MgZnO2:Ce (space group Pmc2₁) with Ce substituting 12.5% of Zn, [Ce_Zn] = 2.6×10²¹ cm⁻³, long-range-ordered alloy, regularly spaced neutral dopants, constrained to the pristine r2SCAN cell, no SO coupling / HSE06 on r2SCAN geometries (remark: not checked against measurements) / calculated mean energy of the majority-spin Ce f level in the gap (above the valence band edge): 2.63 eV / calculated bottom of the majority-spin Ce f level in the gap (above the valence band edge): 2.62 eV / calculated top of the majority-spin Ce f level in the gap (above the valence band edge): 2.63 eV / filling of the majority-spin Ce f level in the gap: 100 % / share on Ce of the majority-spin Ce f level in the gap: 99 %